First-principles data

We ran PET-OMAD-S+D3(BJ) (machine-learned potential) on HfO8TiW2 in Cm and found that its highest Γ-point phonon frequency of the simulation cell is 868.8 1/cm and its energy of mixing ΔE_mix (reference states: HfWO4 and TiWO4, both in space group C2/m) is 8.658 meV/atom. When rhombohedral KO3I in R3m is calculated with r²SCAN, the highest Γ-point phonon frequency of the simulation cell is 798.0 1/cm. When CaGaIrO6Sr in Cm is calculated with MACE-MPA-0 (machine-learned potential), the highest Γ-point phonon frequency of the simulation cell is 677.5 1/cm and the energy of mixing ΔE_mix (reference states: Sr2IrGaO6 and Ca2IrGaO6, both in space group C2/m) is 5.466 meV/atom. We ran PET-MAD-S 1.6 (machine-learned potential) on Mg4CdHg5S2Se8 in Pm and found that its highest Γ-point phonon frequency of the simulation cell is 317.8 1/cm and its energy of mixing ΔE_mix (reference states: Mg2Cd3SSe4 and Mg2Hg3SSe4, both in space group R3m) is 1.352 meV/atom. When Br2Cl2Fr3K in Cmmm is calculated with PET-MAD-S 1.6+D3(BJ) (machine-learned potential), the highest Γ-point phonon frequency of the simulation cell is 112.6 1/cm and the energy of mixing ΔE_mix (reference states: Fr3KBr4 and Fr3KCl4, both in space group Cmmm) is -0.621 meV/atom. When Cr3Mn4Ru in Pmmm is calculated with SevenNet-l3i5 (machine-learned potential), the highest Γ-point phonon frequency of the simulation cell is 260.0 1/cm. When O8Pb3SrTi2 in Amm2 is calculated with PET-OMat-S (machine-learned potential), the highest Γ-point phonon frequency of the simulation cell is 761.2 1/cm. When Au5Co2Ni6Pd in C2 is calculated with PET-OMat-S (machine-learned potential), the highest Γ-point phonon frequency of the simulation cell is 250.3 1/cm and the energy of mixing ΔE_mix (reference states: CoPd3Ni3 and CoAu3Ni3, both in space group Imm2) is -0.357 meV/atom.